zinc monoxide (ZnO), complex formed by Li substituting for Zn and N substituting for O, charge -1, spin 1/2, about C3v symmetry, nucleus: Zn with 4 O at 1.97 to 2.00 Å, 2.99 Å from the atom with the most spin / PBEsol on HSE06 geometries / ⁶⁷Zn quadrupolar coupling constant CQ 5.33 MHz / Voronoi atomic spin population ρ 0.003 electrons